AlCd₃InS₆ (R3m)
functional: LDA
cell volume per atom: 22.5 Å³/atom